Computed values

FeN2 (space group Pnnm), (010) surface, 4.6 Å film by MACE-MPA-0 (machine-learned potential) → surface energy γ 0.66 J m-2
Pt<sub>2</sub>AuCu(11-20) surface (space group P6<sub>3</sub>/mmc), 5.5 Å film by GGA-PBEsol → surface energy γ 2.00 J m-2
Mg5Pt6In (space group Immm), (001) surface, 12.5 Å film by LDA (remark: doubtful: it includes the strain energy of another functional's geometry) → surface energy γ 1.91 J m-2
Hf<sub>3</sub>C<sub>2</sub>O(100) surface (space group C2/m), 4.9 Å film by MACE-MPA-0 (machine-learned potential) → surface energy γ 2.32 J m-2